First-principles data

ZnNaKS2 (No. 15)
functional: r²SCAN
electron effective mass m*: 0.29 m_e

Ba4Si2SeS7 (No. 1)
functional: GGA-PBEsol
electron effective mass m*: 0.77 m_e

CdSn2ZnO4 (Pm)
functional: SCAN+rVV10
electron effective mass m*: 0.22 m_e

Cu2LuYTe4 (No. 10)
functional: HSE
electron effective mass m*: 0.33 m_e